When Nb3GaC(130) in Cmcm is calculated with RPBE, the ΔE_H (RPBE) is -1.12 eV.

When W2Mo3(105) in I4/mmm (slab: large) is calculated with RPBE, the ΔE_H (RPBE) is -0.65 eV, the ΔE_S (RPBE) is -2.74 eV and the RPBE adsorption energy difference E_ads(H) − E_ads(S) is 2.09 eV.

We ran RPBE on the (20-1) surface of Ga2Ti7O6 in C2/m and found that its ΔE_H (RPBE) is -0.64 eV.

We ran RPBE on ZrTaN(001) in P4/nmm and found that its ΔE_H (RPBE) is 0.27 eV, its ΔE_N (RPBE) is 1.07 eV and its RPBE adsorption energy difference E_ads(H) − E_ads(N) is -0.803 eV.

When Ti2TaPt5 in Ibam is calculated with RPBE, the ΔE_H (RPBE) is -0.50 eV, the DFT-RPBE OH adsorption energy is -1.551 eV and the H adsorption energy minus OH adsorption energy (RPBE) is 1.05 eV.

We ran RPBE on the (101) surface of LiZn12 in I4/mmm (remark: relaxed again to a volume 10% larger than its try's) and found that its ΔE_H (RPBE) is -0.06 eV, its DFT-RPBE OH adsorption energy is -0.74 eV and its H adsorption energy minus OH adsorption energy (RPBE) is 0.69 eV.

When Zr6P2O(310) in C2/m is calculated with RPBE, the ΔE_H (RPBE) is -1.18 eV, the DFT-RPBE OH adsorption energy is -1.90 eV and the H adsorption energy minus OH adsorption energy (RPBE) is 0.72 eV.

We ran RPBE on Zr2Ni6Cu(001) in C2/m (slab: large) and found that its ΔE_H (RPBE) is -0.77 eV.

We ran RPBE on Zr6O2N(0001) in P-31m (slab: large) and found that its ΔE_H (RPBE) is -0.826 eV.

We ran RPBE on ZrFe2Si2(001) in I4/mmm (remark: relaxed again to a c axis 11% shorter than its try's) and found that its ΔE_H (RPBE) is -0.19 eV, its ΔE_N (RPBE) is -0.70 eV and its RPBE adsorption energy difference E_ads(H) − E_ads(N) is 0.51 eV.

When CsCl-type YIn(110) is calculated with RPBE, the ΔE_H (RPBE) is -0.57 eV.

We ran RPBE on Pt3Te8(10-10) in R-3 (remark: relaxed again to a volume 8% larger than its try's) and found that its ΔE_H (RPBE) is 0.04 eV and its RPBE adsorption energy difference E_ads(H) − E_ads(O) is -1.53 eV.

When Cu6Au in R-3m is calculated with RPBE, the ΔE_H (RPBE) is -0.09 eV.

We ran RPBE on the (0001) surface of Zr4O in R-3 (slab: large) and found that its ΔE_H (RPBE) is -1.049 eV.

When Fe3Al2Ge(10-12) in P-3m1 (slab: large) is calculated with RPBE, the ΔE_H (RPBE) is -0.622 eV.

We ran RPBE on the (10-10) surface of Nb3Te4 in P63/m (slab: large) and found that its ΔE_H (RPBE) is -0.87 eV, its ΔE_N (RPBE) is -1.66 eV and its RPBE adsorption energy difference E_ads(H) − E_ads(N) is 0.792 eV.